Janus SnSSe (space group P3m1), nanosheet, 3L by r2SCAN+D3(BJ) → avg. NN distance rNN 2.627 Å, geometric thickness (center to center of the outermost atoms) 15.25 Å, mean interlayer spacing ⟨d⟩ 6.104 Å
D019 Mg3Cd(10-11) slab, 3.7 Å thick by DFT-PBEsol → specific surface energy 0.9 J/m²
rhombohedral GaAl7P8 (space group R3m), V_P× center (site 8 of 8), periodic cell with 48 atoms by RPBE+D3 (remark: doubtful) → total spin moment per cell 1 μB
tetragonal TaNbC2 (space group P4/mmm) by DFT (LDA) → average DOS within approximately ±0.2 eV of the Fermi level 0.335 states/eV per atom, mean carrier speed at the Fermi energy 8.684 10⁵ m/s
Ta8B3C (space group P422) by MACE-MPA-0 (machine-learned potential) → bulk modulus K 262 GPa
cubic Si3As4 (space group P-43m) by DFT (LDA) → lattice parameter a 5.254 Å
K, thin film exposing the (0001) face, film thickness ~8 Å by PBE+SOC → calculated electronic band gap 0.0 eV
monoclinic InGa2N3 (space group Cm), V_Ga× center (site 1 of 4), periodic cell with 24 atoms by DFT-PBEsol → average outward movement of the atoms coordinating the defect site 0.210 Å, maximum host-atom displacement 0.234 Å
rhombohedral Li6CdZn (space group R-3m), Au_Li center (next to 1 Cd, 10 Li and 3 Zn), 1 of 24 replaced by PET-OMat-S (machine-learned potential) → substitutional energy -1.2 eV
Ni2Al5 (space group R-3m) by EAM (force field) → softest optical mode frequency at q = 0 (negative if unstable) 66.56 cm^-1
trigonal GaAlPSb(11-20) slab (space group P3m1), 4.1 Å thick by DFT-PBEsol → ionization potential 5.5 eV
TiVSi4 (space group Amm2), (010) surface, 7.0 Å film by BLYP → average DOS within approximately ±0.2 eV of the Fermi level 0.542 states/eV per atom
Al4Sb3As (space group P-43m) by revPBE+D3(BJ) (remark: doubtful: it includes the strain energy of another functional's geometry) → ΔEf -0.1 eV per atom
NbVC (space group P3m1) by TPSS (remark: doubtful: the average over energy may be far from the value at the Fermi level itself, and can even change the other way) → average DOS within approximately ±0.4 eV of the Fermi level 0.599 states/eV per atom
tetragonal PtNiCuAl3(110) slab (space group P4mm), 6.3 Å thick by DFT-r2SCAN → work function φ 4.8 eV
Ru2ZnGe (space group P4/mmm), neutral O interstitial, 32-atom cell by DFT-PBEsol → maximum host-atom displacement 0.458 Å
hexagonal TiS(11-20) slab (space group P-6m2), 9.8 Å thick by optB88-vdW → work function φ 4.0 eV
tetragonal CoCu2(110) slab (space group I4/mmm), 5.2 Å thick by DFT-r2SCAN → average DOS within approximately ±0.2 eV of the Fermi level 0.403 states/eV per atom, degree of spin polarisation around EF -30.04 %, maximum local spin moment 1.969 μB
Li2GaAlTe4 (space group I-4), neutral Li-on-Ga antisite, 32-atom cell by DFT-PBE (remark: doubtful: the moment doesn't fit the electron count, so bands are partly filled on this k-mesh) → total spin moment per cell 1.259 μB, maximum local spin moment 0.084 μB
LuBiV2O8 (space group I-4) by DFT-PBE → harmonic average of the effective mass of holes over crystal directions 1.371 m_0, LuVO4–BiVO4 mixing energy (I41/a endmembers as reference) 10.00 meV per atom
MnFeGaAs (space group P21) by SevenNet-0 (machine-learned potential) (remark: without LO-TO splitting) → maximum zone-center phonon frequency (no LO-TO splitting) 278 cm^-1
orthorhombic ZrTi3O8 (space group C222), In_Ti center (site 1 of 2), 1 of 9 replaced by DFT (LDA) → total spin moment per cell 0.999 μB, maximum local spin moment 0.366 μB
cubic MgEu(110) slab (space group Pm-3m), 11.3 Å thick by DFT-PBE → specific surface energy 0.6 J/m²
monoclinic Cu2GeS3(010) slab (space group Cc), 5.6 Å thick by DFT-r2SCAN (remark: doubtful) → work function φ 5.3 eV
orthorhombic TiWO5(100) slab (space group Pmn2_1), 3.8 Å thick by DFT-PBE → specific surface energy 0.4 J/m²
monoclinic HfZrN2S (space group Cm) by MACE-MPA-0+D3(BJ) (machine-learned potential) → ΔEf -1.8 eV per atom
tetragonal Al3PAs2 (space group I-4m2), As_Al× center (next to 4 As), periodic cell with 30 atoms by HSE06@PBE → calculated largest energy gap near the Fermi level 1.187 eV, calculated gap between the highest occupied and lowest unoccupied levels 0.730 eV
cubic OsO3 (space group Pm-3m), Cl_O center, 1 of 24 replaced by DFT-PBEsol (remark: doubtful) → average DOS within approximately ±0.4 eV of the Fermi level 0.444 states/eV per atom
orthorhombic SnGeSe2(110) slab (space group Cmc2_1), 8.3 Å thick by DFT-PBE → E_vac − E_CBM 3.8 eV
tetragonal InGa2AlP4 (space group P-4m2), N_P center (next to 2 Al and 2 Ga), 1 of 16 replaced by DFT-PBEsol → lattice parameter a 3.885 Å, lattice parameter c 10.95 Å, ⟨dNN⟩ (dopant site, 4-fold coordination) 2.030 Å, relative change in volume per atom -3.672 %
δ-HfN(001) slab, 6.8 Å thick by LDA (VWN) → average DOS within approximately ±0.2 eV of the Fermi level 0.321 states/eV per atom
orthorhombic Pd2SnGe(100) slab (space group Pmn2_1), 7.1 Å thick by DFT (LDA) → specific surface energy 1.4 J/m²